First-principles data

When I3O13TlV2 in Ima2 is calculated with r²SCAN, the mean Bader charge (Tl) is 0.89 e, the mean Bader charge (V) is 2.34 e, the mean Bader charge (I) is 2.73 e and the mean Bader charge (O) is -1.06 e. When GaLa2Ni4P3 in P-4m2 is calculated with r²SCAN, the mean Bader charge (La) is 1.54 e, the mean Bader charge (Ni) is -0.16 e, the mean Bader charge (Ga) is 0.15 e and the mean Bader charge (P) is -0.86 e. When HgPa in P-6m2 is calculated with r²SCAN, the mean Bader charge (Pa) is 0.55 e and the mean Bader charge (Hg) is -0.55 e. When Ge3Ir5La2 in Ibam is calculated with r²SCAN, the mean Bader charge (La) is 1.65 e, the mean Bader charge (Ir) is -0.86 e and the mean Bader charge (Ge) is 0.33 e. We ran r2SCAN+rVV10 on In2NiSnTe in P4/mmm and found that its mean Bader charge (Ni) is -0.63 e, its mean Bader charge (In) is 0.51 e, its mean Bader charge (Sn) is 0.50 e and its mean Bader charge (Te) is -0.89 e. When IrNi6Zn3 in P2_1/m is calculated with r²SCAN, the mean Bader charge (Ni) is -0.06 e, the mean Bader charge (Ir) is -0.38 e and the mean Bader charge (Zn) is 0.24 e. When K2MgHfSe4 in P2/m is calculated with r2SCAN+rVV10, the mean Bader charge (K) is 0.79 e, the mean Bader charge (Mg) is 1.69 e, the mean Bader charge (Hf) is 2.15 e and the mean Bader charge (Se) is -1.35 e. We ran r2SCAN+U on indium manganite in P6_3/mmc and found that its mean Bader charge (Mn) is 1.81 e, its mean Bader charge (In) is 1.99 e and its mean Bader charge (O) is -1.27 e. When Ag7Se in Fm-3m is calculated with r²SCAN, the mean Bader charge (Ag) is 0.06 e and the mean Bader charge (Se) is -0.42 e. When AlGa5Mg in P4/mmm is calculated with r²SCAN, the mean Bader charge (Mg) is 1.58 e, the mean Bader charge (Ga) is -0.53 e and the mean Bader charge (Al) is 1.08 e. We ran r2SCAN+rVV10 on Ge2STe2 in Cmc2_1 and found that its mean Bader charge (Ge) is 0.62 e, its mean Bader charge (Te) is -0.20 e and its mean Bader charge (S) is -0.83 e. We ran r²SCAN on Bi2BrLaO4 in P4/mmm and found that its mean Bader charge (La) is 2.19 e, its mean Bader charge (Bi) is 1.87 e, its mean Bader charge (O) is -1.30 e and its mean Bader charge (Br) is -0.72 e. When LiSrN in P42/mmc is calculated with r²SCAN, the mean Bader charge (Li) is 0.84 e, the mean Bader charge (Sr) is 1.36 e and the mean Bader charge (N) is -2.20 e. When AuBaMg3 in Pm-3m is calculated with r²SCAN, the mean Bader charge (Ba) is 0.93 e, the mean Bader charge (Mg) is 1.16 e and the mean Bader charge (Au) is -4.42 e. When Al4Ga2Sr in Cmmm is calculated with r²SCAN, the mean Bader charge (Sr) is 1.34 e, the mean Bader charge (Ga) is -1.49 e and the mean Bader charge (Al) is 0.41 e. We ran r²SCAN on AlAuCaGa in C2/m and found that its mean Bader charge (Ca) is 1.37 e, its mean Bader charge (Au) is -2.14 e, its mean Bader charge (Ga) is -0.19 e and its mean Bader charge (Al) is 0.96 e.